{"formula": "PtNi2CuCo4", "sg": "P4mm", "xc": "PBEsol", "single-crystal elastic constant C33 [GPa]": 278.9, "single-crystal elastic constant C44 [GPa]": 151.7, "largest atomic spin magnetic moment [Bohr magnetons]": 1.733, "polycrystalline longitudinal sound velocity [km s⁻¹]": 5.742, "shear sound speed (polycrystalline) [km s⁻¹]": 3.108, "Debye temperature from elastic constants [K]": 460.6}